## cubic HInO2 (space group P2_13), substitutional Pb on the In site (PbIn), 1 in every 8 substituted
r²SCAN results
unit-cell edge length a: 5.398 Å
doped-site bond distance d_avg, averaged over the 6 nearest neighbours: 2.348 Å
relative change in mean atomic volume: 3.086 %